Calculated properties

DFT-PBEsol run on Nb-Au compound Nb5Au (Cmmm) finished: theoretical band gap = 0.00 eV
GW (G0W0 from r²SCAN) run on InGa4Sb5 (indium gallium antimonide) (Imm2) finished: theoretical band gap = 0.73 eV
r²SCAN+SOC run on Ti-Pd-Cu compound TiPd5Cu2 (I4/mmm), (1 0 0)-oriented surface, film 9.8 angstroms in thickness finished: theoretical band gap = 0.00 eV
DFT-r2SCAN run on Mo3Al8 (C2/m) finished: theoretical band gap = 0.00 eV
HSE06+D3 run on indium(III) sulfide (Cmc21), 2D slab, 2-layer stack finished: theoretical band gap = 2.64 eV; vs measured: bulk In2S3 (I41/amd): band gap = 2.1 eV
DFT-HSE06 run on Mo-Cu compound MoCu (P4/mmm), (1 1 0)-oriented surface, film 5.4 angstroms in thickness finished: theoretical band gap = 0.00 eV
r²SCAN+D3(BJ) run on Zr3S5Te (P31m), sheet, 1 layer finished: theoretical band gap = 1.14 eV
DFT-PBEsol run on Ag2HgGeSeTe3 (Cm) finished: theoretical band gap = 0.00 eV
r²SCAN-L run on SrGeF6 (Fm-3m), (110) surface, 14.9 Å film finished: theoretical band gap = 5.12 eV
HSEsol+SOC run on Ir-Pt compound Ir2Pt (I4/mmm), (1 0 0)-oriented surface, film 5.5 angstroms in thickness finished: theoretical band gap = 0.00 eV
HSEsol run on Rh-Ni-Al compound Rh2NiAl4 (R-3m), (10-11)-oriented surface, film 14.1 angstroms in thickness finished: theoretical band gap = 0.00 eV
DFT-r2SCAN run on HfTi3C2As2 (P3m1), (11-20)-oriented surface, film 6.4 angstroms in thickness finished: theoretical band gap = 0.00 eV
DFT-r2SCAN run on ErPd2Si2 (erbium palladium silicide) (I4/mmm) finished: theoretical band gap = 0.00 eV
DFT-HSE06 run on Pd-Au-Cu compound Pd4Au2Cu5 (C2/m), (1 0 0)-oriented surface, film 6.4 angstroms in thickness finished: theoretical band gap = 0.00 eV
DFT-HSE06 run on ScInS2, (11-20) film, about 7 Å thick (on the ordered crystal's own axes), with O for the outermost S finished: theoretical band gap = 1.89 eV
DFT-r2SCAN run on tolovkite (IrSbS) (P213) finished: theoretical band gap = 1.70 eV
HSEsol run on Ir-Sn compound IrSn2 (Fm-3m) finished: theoretical band gap = 0.00 eV; vs measured: band gap = 0 eV (a metal, no gap)
DFT-HSE06 run on VPd5 (Cmmm), (100) surface, 3.8 Å film finished: theoretical band gap = 0.00 eV
HISS+SOC run on SnGeBi2Se5 (Cm) finished: theoretical band gap = 0.31 eV
DFT-HSE06 run on Mg2Cd2S2TeSe (P4/mmm) finished: theoretical band gap = 0.00 eV
r²SCAN+rVV10 run on BiSF (P3m1), 2D slab, 3-layer stack finished: theoretical band gap = 0.33 eV
DFT-HSE06 run on HfTiSe4 (Imma) finished: theoretical band gap = 0.19 eV
DFT-HSE06 run on RhBiS (rhodium bismuth sulfide) (P213) finished: theoretical band gap = 0.97 eV
DFT-HSE06 run on U-Sn compound USn3 (Pm-3m), (1 1 1)-oriented surface, film 10.5 angstroms in thickness (remark: not the ground state) finished: theoretical band gap = 0.00 eV; vs measured: bulk USn3 (Pm-3m): band gap = 0 eV (a metal, no gap)